Computed values

We ran MS-PBEl on a neutral Ru-on-Ni antisite in Ru3NiAl4 in I4/mmm (32-atom cell) and found that its density of states within about 0.4 eV of the Fermi level is 0.519 states/eV per atom.

We ran HSE06 on a neutral Rh vacancy in cubic V₆RhGa intermetallic in Pm-3 (32-atom host supercell) and found that its density of states within about 0.4 eV of the Fermi level is 0.806 states/eV per atom.

When a Bi-on-Te substitution (site 4 of 5) in trigonal Pt₅S₂Se₃Te₅ in P3m1 (1 in every 15 substituted) is calculated with HISS, the density of states within about 0.4 eV of the Fermi level is 0.171 states/eV per atom.

When tetragonal La₂Pd₅Ge₂ (lanthanum palladium germanide) in P4/mmm is calculated with HSE06, the density of states within about 0.4 eV of the Fermi level is 0.375 states/eV per atom.

When a S-on-Se substitution in tetragonal Sc₅CSe₄ in I4/m (1 in every 12 substituted) is calculated with r2SCAN, the density of states within about 0.4 eV of the Fermi level is 0.460 states/eV per atom.

We ran OFR2 on monoclinic La₂ScPdO₆ (lanthanum scandium palladium oxide) in C2/m (remark: doubtful: the average over energy may be far from the value at the Fermi level itself, and can even change the other way) and found that its density of states within about 0.4 eV of the Fermi level is 0.249 states/eV per atom.

We ran PBEsol on a Co-on-Ru substitution (site 1 of 2) in tetragonal Ru₄RhAl₅ intermetallic in P4/mmm (1 in every 16 substituted) and found that its density of states within about 0.4 eV of the Fermi level is 0.618 states/eV per atom.

We ran r2SCAN+SOC on a Ta-on-Ti substitution in tetragonal Ti₂FePt intermetallic in P4/mmm (1 in every 16 substituted) and found that its density of states within about 0.4 eV of the Fermi level is 0.793 states/eV per atom.

When trigonal Sr₃RhIn₃Sn₂ intermetallic in P31m is calculated with N12 (remark: doubtful: the average over energy may be far from the value at the Fermi level itself, and can even change the other way), the density of states within about 0.4 eV of the Fermi level is 0.570 states/eV per atom.

When a Cu-on-Ag substitution in tetragonal Nb₂MoRu₄Ag intermetallic in P4/mmm (1 in every 4 substituted) is calculated with HSE06, the density of states within about 0.4 eV of the Fermi level is 0.501 states/eV per atom.

We ran PBEsol on a neutral O vacancy (site 2 of 3) in monoclinic La₄Sb₃O₄ in C2 (33-atom host supercell) and found that its density of states within about 0.4 eV of the Fermi level is 0.234 states/eV per atom.

We ran MS1 on monoclinic Ti₃CuGa₃ intermetallic in C2/m and found that its density of states within about 0.4 eV of the Fermi level is 0.679 states/eV per atom.

When an Ag-on-Cu substitution (site 1 of 2) in tetragonal Au₅Cu₃ intermetallic in P4/mmm (Ag doping level: 16.7%) is calculated with r2SCAN+SOC, the density of states within about 0.4 eV of the Fermi level is 0.284 states/eV per atom.

When an Al-on-Pb substitution in trigonal Ag₅Pb₂O₆ (silver lead oxide) in P-31m (1 in every 4 substituted) is calculated with BLYP, the density of states within about 0.4 eV of the Fermi level is 0.074 states/eV per atom.

We ran HISS on a Co-on-Ge substitution in D019 Fe₃Ge (1 in every 6 substituted) and found that its density of states within about 0.4 eV of the Fermi level is 0.281 states/eV per atom, its spin polarisation near the Fermi level is -22.19 %, its net spin moment of the cell is 53.05 μB and its largest spin moment on one atom is 3.003 μB.

We ran PBEsol on monoclinic V₁₆SiC₄ in C2/m and found that its density of states within about 0.4 eV of the Fermi level is 0.793 states/eV per atom.